At the DFT (r2SCAN) level, BaPd2Ga5 (space group #71) (remark: metallic, and in good metals electrons carry most of the heat) shows a B/G ratio of 1.82, a longitudinal sound velocity of 4.00 km s⁻¹, a shear sound velocity of 2.25 km s⁻¹, an average sound speed v_avg of 2.50 km s⁻¹, a T_D of 276 K and an amorphous limit of the lattice thermal conductivity of 0.65 W/m·K.
According to DFT (r2SCAN), monoclinic Ta6S (remark: metallic, and in good metals electrons carry most of the heat) has a B/G ratio of 2.49, a longitudinal sound velocity of 4.55 km s⁻¹, a shear sound velocity of 2.33 km s⁻¹, an average sound speed v_avg of 2.61 km s⁻¹, a T_D of 299 K and an amorphous limit of the lattice thermal conductivity of 0.76 W/m·K.
At the r2SCAN+rVV10 level, BaZnSnS4 (space group #43) shows a B/G ratio of 2.04, a longitudinal sound velocity of 3.98 km s⁻¹, a shear sound velocity of 2.17 km s⁻¹, an average sound speed v_avg of 2.42 km s⁻¹, a T_D of 241 K and an amorphous limit of the lattice thermal conductivity of 0.52 W/m·K.
According to DFT (r2SCAN), Y4Ag (space group #139) (remark: metallic, and in good metals electrons carry most of the heat) has a B/G ratio of 1.76, a longitudinal sound velocity of 3.96 km s⁻¹, a shear sound velocity of 2.25 km s⁻¹, an average sound speed v_avg of 2.50 km s⁻¹, a T_D of 241 K and an amorphous limit of the lattice thermal conductivity of 0.49 W/m·K.
According to r2SCAN+rVV10, ordered SnTe0.2S0.8 (space group #12) (remark: metallic, and in good metals electrons carry most of the heat) has a B/G ratio of 1.75, a longitudinal sound velocity of 3.99 km s⁻¹, a shear sound velocity of 2.27 km s⁻¹, an average sound speed v_avg of 2.53 km s⁻¹, a T_D of 255 K and an amorphous limit of the lattice thermal conductivity of 0.55 W/m·K.
At the DFT (r2SCAN) level, paranatrolite (Na2Al2Si3O10·3H2O) shows a B/G ratio of 1.80, a longitudinal sound velocity of 6.17 km s⁻¹, a shear sound velocity of 3.49 km s⁻¹, an average sound speed v_avg of 3.88 km s⁻¹, a T_D of 518 K and an amorphous limit of the lattice thermal conductivity of 1.5 W/m·K.
According to DFT (r2SCAN), CaAu2Zn6 (space group #123) (remark: metallic, and in good metals electrons carry most of the heat) has a B/G ratio of 3.16, a longitudinal sound velocity of 3.69 km s⁻¹, a shear sound velocity of 1.74 km s⁻¹, an average sound speed v_avg of 1.96 km s⁻¹, a T_D of 226 K and an amorphous limit of the lattice thermal conductivity of 0.60 W/m·K.
According to DFT (r2SCAN), Al2(Se2O5)(SeO3)2 (space group #7) has a B/G ratio of 1.77, a longitudinal sound velocity of 5.68 km s⁻¹, a shear sound velocity of 3.23 km s⁻¹, an average sound speed v_avg of 3.59 km s⁻¹, a T_D of 450 K and an amorphous limit of the lattice thermal conductivity of 1.2 W/m·K.
According to DFT (r2SCAN), Sc20Si12C (space group P2/m) (remark: metallic, and in good metals electrons carry most of the heat) has a B/G ratio of 1.22, a longitudinal sound velocity of 7.70 km s⁻¹, a shear sound velocity of 4.82 km s⁻¹, an average sound speed v_avg of 5.31 km s⁻¹, a T_D of 591 K and an amorphous limit of the lattice thermal conductivity of 1.3 W/m·K.
According to r2SCAN+U, La2MgFeO6 (space group #12) has a B/G ratio of 2.05, a longitudinal sound velocity of 6.27 km s⁻¹, a shear sound velocity of 3.41 km s⁻¹, an average sound speed v_avg of 3.81 km s⁻¹, a T_D of 495 K and an amorphous limit of the lattice thermal conductivity of 1.4 W/m·K.
At the DFT (r2SCAN) level, Y2Ni3RuSi4 (space group #115) (remark: metallic, and in good metals electrons carry most of the heat) shows a B/G ratio of 1.76, a longitudinal sound velocity of 6.65 km s⁻¹, a shear sound velocity of 3.78 km s⁻¹, an average sound speed v_avg of 4.20 km s⁻¹, a T_D of 507 K and an amorphous limit of the lattice thermal conductivity of 1.3 W/m·K.
According to DFT (r2SCAN), CoRuIr6 (space group #123) (remark: metallic, and in good metals electrons carry most of the heat) has a B/G ratio of 1.56, a longitudinal sound velocity of 5.67 km s⁻¹, a shear sound velocity of 3.33 km s⁻¹, an average sound speed v_avg of 3.70 km s⁻¹, a T_D of 459 K and an amorphous limit of the lattice thermal conductivity of 1.2 W/m·K.
At the DFT (r2SCAN) level, HfPtCu (space group #63) (remark: metallic, and in good metals electrons carry most of the heat) shows a B/G ratio of 2.70, a longitudinal sound velocity of 4.31 km s⁻¹, a shear sound velocity of 2.15 km s⁻¹, an average sound speed v_avg of 2.41 km s⁻¹, a T_D of 282 K and an amorphous limit of the lattice thermal conductivity of 0.74 W/m·K.
At the DFT (r2SCAN) level, Ag2P3 (space group C2/m) shows a B/G ratio of 3.57, a longitudinal sound velocity of 4.42 km s⁻¹, a shear sound velocity of 2.00 km s⁻¹, an average sound speed v_avg of 2.25 km s⁻¹, a T_D of 249 K and an amorphous limit of the lattice thermal conductivity of 0.65 W/m·K.
According to DFT (r2SCAN), TiPt2Cu2 (space group #12) (remark: metallic, and in good metals electrons carry most of the heat) has a B/G ratio of 2.91, a longitudinal sound velocity of 4.71 km s⁻¹, a shear sound velocity of 2.29 km s⁻¹, an average sound speed v_avg of 2.57 km s⁻¹, a T_D of 319 K and an amorphous limit of the lattice thermal conductivity of 0.90 W/m·K.
According to DFT (r2SCAN), Y5MgZn6 (space group Immm) (remark: metallic, and in good metals electrons carry most of the heat) has a B/G ratio of 1.66, a longitudinal sound velocity of 4.53 km s⁻¹, a shear sound velocity of 2.62 km s⁻¹, an average sound speed v_avg of 2.90 km s⁻¹, a T_D of 310 K and an amorphous limit of the lattice thermal conductivity of 0.70 W/m·K.
At the DFT (r2SCAN) level, Ag2AlBO4 (space group I-4) shows a B/G ratio of 3.42, a longitudinal sound velocity of 6.03 km s⁻¹, a shear sound velocity of 2.77 km s⁻¹, an average sound speed v_avg of 3.12 km s⁻¹, a T_D of 419 K and an amorphous limit of the lattice thermal conductivity of 1.3 W/m·K.
According to DFT (r2SCAN), Ba3Cu4Si4 (space group C2/m) (remark: metallic, and in good metals electrons carry most of the heat) has a B/G ratio of 1.76, a longitudinal sound velocity of 3.74 km s⁻¹, a shear sound velocity of 2.13 km s⁻¹, an average sound speed v_avg of 2.36 km s⁻¹, a T_D of 250 K and an amorphous limit of the lattice thermal conductivity of 0.56 W/m·K.
At the DFT (r2SCAN) level, FeNiCuGe2 (space group #51) (remark: metallic, and in good metals electrons carry most of the heat) shows a B/G ratio of 1.87, a longitudinal sound velocity of 5.39 km s⁻¹, a shear sound velocity of 3.01 km s⁻¹, an average sound speed v_avg of 3.35 km s⁻¹, a T_D of 423 K and an amorphous limit of the lattice thermal conductivity of 1.1 W/m·K.
At the r2SCAN+rVV10 level, ordered Sn0.125Ge0.875Te (space group #160) shows a B/G ratio of 1.34, a longitudinal sound velocity of 3.41 km s⁻¹, a shear sound velocity of 2.09 km s⁻¹, an average sound speed v_avg of 2.31 km s⁻¹, a T_D of 226 K and an amorphous limit of the lattice thermal conductivity of 0.46 W/m·K.
At the r2SCAN+U level, MgFeInO4 (space group #74) shows a B/G ratio of 2.26, a longitudinal sound velocity of 7.10 km s⁻¹, a shear sound velocity of 3.75 km s⁻¹, an average sound speed v_avg of 4.19 km s⁻¹, a T_D of 552 K and an amorphous limit of the lattice thermal conductivity of 1.6 W/m·K.
According to DFT (r2SCAN), ScMoNi6 (space group #25) (remark: metallic, and in good metals electrons carry most of the heat) has a B/G ratio of 2.56, a longitudinal sound velocity of 5.98 km s⁻¹, a shear sound velocity of 3.03 km s⁻¹, an average sound speed v_avg of 3.39 km s⁻¹, a T_D of 442 K and an amorphous limit of the lattice thermal conductivity of 1.3 W/m·K.
At the r2SCAN+rVV10 level, C4H5DyN2O7S (space group P21/c) shows a B/G ratio of 2.05, a longitudinal sound velocity of 4.72 km s⁻¹, a shear sound velocity of 2.56 km s⁻¹, an average sound speed v_avg of 2.86 km s⁻¹, a T_D of 394 K and an amorphous limit of the lattice thermal conductivity of 1.2 W/m·K.
According to DFT (r2SCAN), Ca2Cu4Si3P (space group P4mm) (remark: metallic, and in good metals electrons carry most of the heat) has a B/G ratio of 1.55, a longitudinal sound velocity of 6.33 km s⁻¹, a shear sound velocity of 3.72 km s⁻¹, an average sound speed v_avg of 4.13 km s⁻¹, a T_D of 489 K and an amorphous limit of the lattice thermal conductivity of 1.2 W/m·K.
According to DFT (r2SCAN), Zr8C5 (space group #212) (remark: metallic, and in good metals electrons carry most of the heat) has a B/G ratio of 1.55, a longitudinal sound velocity of 6.72 km s⁻¹, a shear sound velocity of 3.95 km s⁻¹, an average sound speed v_avg of 4.38 km s⁻¹, a T_D of 516 K and an amorphous limit of the lattice thermal conductivity of 1.3 W/m·K.
According to DFT (r2SCAN), TaZn (space group #123) (remark: metallic, and in good metals electrons carry most of the heat) has a B/G ratio of 2.90, a longitudinal sound velocity of 4.24 km s⁻¹, a shear sound velocity of 2.06 km s⁻¹, an average sound speed v_avg of 2.32 km s⁻¹, a T_D of 274 K and an amorphous limit of the lattice thermal conductivity of 0.73 W/m·K.
According to DFT (r2SCAN), HfGa (space group #63) (remark: metallic, and in good metals electrons carry most of the heat) has a B/G ratio of 1.62, a longitudinal sound velocity of 4.65 km s⁻¹, a shear sound velocity of 2.71 km s⁻¹, an average sound speed v_avg of 3.00 km s⁻¹, a T_D of 338 K and an amorphous limit of the lattice thermal conductivity of 0.80 W/m·K.
According to DFT (r2SCAN), ZrTiPd2Cu2In2 (space group #115) (remark: metallic, and in good metals electrons carry most of the heat) has a B/G ratio of 3.52, a longitudinal sound velocity of 4.70 km s⁻¹, a shear sound velocity of 2.13 km s⁻¹, an average sound speed v_avg of 2.41 km s⁻¹, a T_D of 282 K and an amorphous limit of the lattice thermal conductivity of 0.77 W/m·K.
According to r2SCAN+rVV10, Y6IrSb2 (space group P-62m) (remark: metallic, and in good metals electrons carry most of the heat) has a B/G ratio of 2.08, a longitudinal sound velocity of 4.22 km s⁻¹, a shear sound velocity of 2.28 km s⁻¹, an average sound speed v_avg of 2.55 km s⁻¹, a T_D of 253 K and an amorphous limit of the lattice thermal conductivity of 0.54 W/m·K.
According to DFT (r2SCAN), YMg14Ga (space group #38) (remark: metallic, and in good metals electrons carry most of the heat) has a B/G ratio of 2.80, a longitudinal sound velocity of 5.18 km s⁻¹, a shear sound velocity of 2.55 km s⁻¹, an average sound speed v_avg of 2.86 km s⁻¹, a T_D of 301 K and an amorphous limit of the lattice thermal conductivity of 0.71 W/m·K.
At the r2SCAN+U level, MgMn4Si8O22 (space group #1) shows a B/G ratio of 1.73, a longitudinal sound velocity of 6.40 km s⁻¹, a shear sound velocity of 3.66 km s⁻¹, an average sound speed v_avg of 4.06 km s⁻¹, a T_D of 529 K and an amorphous limit of the lattice thermal conductivity of 1.5 W/m·K.
At the r2SCAN+rVV10 level, PdSiS3 (space group #12) shows a B/G ratio of 2.12, a longitudinal sound velocity of 3.52 km s⁻¹, a shear sound velocity of 1.90 km s⁻¹, an average sound speed v_avg of 2.12 km s⁻¹, a T_D of 230 K and an amorphous limit of the lattice thermal conductivity of 0.54 W/m·K.